Crystal & Case & Theory & Remark & Result \\
\hline
an isolated pair of neutral P and Zn atoms & lowest electronic state found, classical scattering by the repulsive part of the potential, by centre-of-mass energy & scalar-relativistic ωB97M-V & not checked against measurements & momentum-transfer cross section (at 100 eV) 3.03 Å²; momentum-transfer cross section (at 300 eV) 1.79 Å²; momentum-transfer cross section (at 1000 eV) 0.932 Å²; momentum-transfer cross section (at 3000 eV) 0.435 Å² \\
reduced-density amorphous InGaZnO$_{4}$ (ρ = 5.53 g cm⁻³) & O atom (neighbours Ga at 1.86 Å (which has 3 O), Zn at 2.04 Å (5 O), Zn at 2.05 Å (4 O), Zn at 2.06 Å (5 O); 2.8 Å from the defect) at an O vacancy (charge +1; the missing O was bonded to 2 In and 1 Ga; nearest metals Ga at 1.8 Å, In at 2.4 Å, In at 3.0 Å, Zn at 3.1 Å and In at 3.4 Å) & LAK on r²SCAN geometries & not checked against measurements; a learned potential made the glass; it may ionize in a larger cell; this form is never the stable one in HSE06 & isotropic ¹⁷O hyperfine coupling -84.0 MHz; principal ¹⁷O hyperfine value (smallest in size) -71.0 MHz; principal ¹⁷O hyperfine value (middle in size) -71.0 MHz; principal ¹⁷O hyperfine value (largest in size) -109 MHz \\